DFT results

HSE06 ΔSCF on r²SCAN geometries predicts that Si on Ga's site next to a vacancy of O in InGaZnO4 (space group P2/m) (Ga and Zn ordered in rows, charge +1, on the O site with 2 Ga at 1.88 to 2.15 Å and 2 Zn at 1.97 Å, atom: Ga with 4 O at 1.93 to 2.49 Å, 1.6 Å from the defect) (remark: such values missed their lab check, which had only other elements) has a core-level Ga 2p binding-energy shift (relative to the perfect crystal) of -0.02 eV.